Simulation summary

Compound & Space group & System & Theory & Remark & Result \\
\hline
RbCl2 & I4/mmm & S substituting for Cl (6-fold site), 1 in 20 & r2SCAN+rVV10 & - & substitution energy E_sub 2.4 eV \\
orthorhombic bismuth oxysulfide (Bi2O2S) & No. 58 & (100) face, 5.7 Å thick film & r2SCAN+rVV10 & - & specific surface energy 0.8 J/m2 \\
rhombohedral LaYPS & No. 160 & neutral vacant Y site, 52 atoms/cell & DFT-HSE06 & - & DOS within ~0.4 eV of E_F 0.262 states/eV per atom \\
tetragonal La2MnReIn10 & No. 139 & - & SevenNet-0 (machine-learned potential) & - & v_t (polycrystal) 1.568 km s⁻¹; Debye temperature (elastic) 179.6 K \\
Au6Ag2In & C2/m & (010) surface, 6.3 Å film & DFT-r2SCAN & - & DOS within ~0.2 eV of E_F 0.329 states/eV per atom \\
Mg2SiO4 & Cmc21 & H substituting for O (site 1 of 4), 1 in 24 & DFT-r2SCAN & - & total magnetization of the cell 1 μB; maximum local spin moment 0.087 μB \\
monoclinic Ba4Mg2AsO5 & No. 5 & pair in the close arrangement & DFT-PBEsol & doubtful & total magnetization of the cell 0.500 μB; maximum local spin moment 0.146 μB; E(pair) − E(isolated defects) -3.462 eV \\
rhombohedral Fe3GaAl & No. 166 & - & DFT-PBEsol & - & DOS within ~0.2 eV of E_F 0.720 states/eV per atom; spin polarisation of the electronic states near the Fermi level -33.61 %; maximum local spin moment 1.856 μB \\
tetragonal MgCdTaPd9 & No. 139 & - & DFT-HSE06 & - & DOS within ~0.4 eV of E_F 0.431 states/eV per atom \\
LaAg2Si2 & I4/mmm & Ga substituting for Si, 1 in 10 & DFT-PBEsol & - & DOS within ~0.4 eV of E_F 0.286 states/eV per atom \\
monoclinic NbNi2Te2Se & No. 11 & - & HSE03+SOC & - & calculated band gap 0.0 eV \\
orthorhombic ordered Si0.5Ge0.25Sn0.25 & No. 42 & - & DFT-PBEsol & - & mean atomic volume 25 Å³/atom \\
monoclinic Cs2ZnSnTeSe3 & No. 8 & - & GAM & - & enthalpy of formation -0.7 eV atom⁻¹ \\
tetragonal Hf8B3C5 & No. 139 & - & DFT-r2SCAN & - & mean atomic volume 13 Å³/atom \\
MoZr2N3 & P21/m & - & rMS-RPBEl & - & enthalpy of formation -1.1 eV atom⁻¹ \\
trigonal Sc2Zr3N4 & No. 164 & - & DFT-HSE06 & - & calculated band gap 0.0 eV \\
triclinic Zr6ZnN & No. 2 & Bi at the Zr position (13-fold site), 1 of 18 replaced & vdW-DF3-opt2 & - & DOS within ~0.4 eV of E_F 0.823 states/eV per atom \\
monoclinic Sc6GeTe2S3 & No. 5 & - & r2SCAN+SOC & doubtful: it includes the strain energy of another functional's geometry & E_mix (ref. Sc6GeS5 and Sc6GeTe5, both C2/m) 71.52 meV/atom \\
monoclinic BaMgB2O5 & No. 5 & La at the Ba position, 1 of 6 replaced & DFT-HSE06 & - & calculated largest energy gap near the Fermi level 5.883 eV; calculated ε(lowest unoccupied) − ε(highest occupied) 0.000 eV \\
hexagonal Zr3O & No. 182 & Br at the O position, 1 of 6 replaced & DFT-PBEsol & - & substitution energy E_sub 5.6 eV \\
monoclinic LaHS2 & No. 11 & (010) face, 13.2 Å thick film & DFT-HSE06 & - & electron affinity χ 2.4 eV \\
monoclinic Ta2PdSe6 & No. 12 & neutral vacant Se site (site 2 of 3), 27 atoms/cell & rVV10 & - & DOS within ~0.4 eV of E_F 0.249 states/eV per atom \\
trigonal Mg2In7 & No. 162 & (0001) face, 21.9 Å thick film & DFT (LDA) & doubtful: the k-mesh, or the interpolation on it, may be too coarse & DOS within ~0.2 eV of E_F 0.376 states/eV per atom \\
tetragonal Hf4IrAu & No. 123 & (110) face, 9.1 Å thick film & DFT-r2SCAN & - & average distance from each atom to its closest neighbor 2.785 angstrom; geometric slab thickness excluding atomic radii 6.824 angstrom; min. internuclear distance 2.699 angstrom \\